Calculated properties

- K2Co2O3 [P21/c, #14]: PBE+U formation enthalpy -1.38 eV atom⁻¹
- Sn2GeSeTe2 [P-3m1, #164], -1% biaxial strain in the (10-10) plane: GGA-PBE strain-induced change in total energy 1.728 meV per atom, average of the two in-plane principal stresses (tension taken as positive) -0.883 GPa
- Ca3CdO4 [Cmmm, #65]: PET-OMAD-S (machine-learned potential) softest optical mode frequency at q = 0 (negative if unstable) 105.3 cm^-1
- PdNiSi2 [Pmc21, #26]: GGA-PBEsol unit cell dimension a 3.370 Å, length of lattice vector b 5.846 Å, cell length c 5.349 Å, calculated density 6.974 g/cm³, average nearest-neighbor distance 2.326 Å, shortest center-to-vertex distance in the Ni coordination polyhedron 2.303 Å
- silicon carbide [P21, #4]: GGA-PBEsol calculated density 3.212 g/cm³, average nearest-neighbor distance 1.722 Å, unit cell dimension a 4.501 Å, length of lattice vector b 5.815 Å, cell length c 4.752 Å, lattice parameter β (conventional cell) 90.52 degrees; vs experiment: SiC (4H, P63mc): density 3.21 g/cm³
- ordered Zr0.5Ti0.5Se1.5Te0.5, 2D sheet: GGA-PBE (remark: doubtful) density of states within about 0.2 eV of the Fermi energy 0.248 states/eV per atom
- copper(II) selenide [P42/mmc, #131]: MACE-MPA-0 (machine-learned potential) bulk modulus B_0 60 GPa
- ZnGaAlSe4 [I-4, #82]: DFT-LDA softest optical mode frequency at q = 0 (negative if unstable) 82.04 cm^-1
- CuPt-type In0.5Al0.5P, +2.25% uniaxial strain along [11-20], other dimensions held: rev-vdW-DF2 strain-induced change in total energy 4.544 meV per atom, uniaxial stress (+ tensile, − compressive) 2.712 GPa
- ordered Zn0.5Cd0.5Se0.75Te0.25 [Pmm2, #25]: GGA-PBE m_e* 0.06 m₀
- Co2PdPtNi2 [P3m1, #156], -0.8% uniaxial strain along [0001]: EAM (force field) strain-induced change in total energy 0.519 meV per atom, uniaxial stress (+ tensile, − compressive) -1.690 GPa
- Ba2ZrTiO6 [Amm2], +3% biaxial strain in the (001) plane: WC hole effective mass m_h* harmonically averaged over directions 1.272 m₀